DFT results

gas-phase reaction TaCl4(SH) → TaCl4 + SH; a collision-limit estimate on CCSD(T)//PBE0-D3(BJ) (remark: not checked against measurements); upper limit of log10 k∞ (k∞ in s⁻¹) at 200 °C -12.4; upper limit of log10 k∞ (k∞ in s⁻¹) at 300 °C -7.2; upper limit of log10 k∞ (k∞ in s⁻¹) at 400 °C -3.5
Hf on Mo's site in free-standing monolayer 2H-MoS2; DFT-HSE06 (remark: the spin is unsure; may be a broken-symmetry spin state; such sites, shapes and spins missed their lab check); overall spin moment when the charge is +1 1 Bohr magnetons; overall spin moment when the charge is 0 0.0 Bohr magnetons